Calculated properties

Within PBE0-D3(BJ), the gas-phase reaction WH5 → WH4 + H is found to have a W-H distance to the leaving ligand in the reactant of 1.717 Å, a total Wiberg-Mayer bond order to the leaving ligand of 0.95, a relaxed force constant of the bond that breaks of 227 N/m, a Bader charge on the leaving ligand in the reactant of -0.42 e and an electronic dissociation energy to unrelaxed fragments of 311 kJ/mol.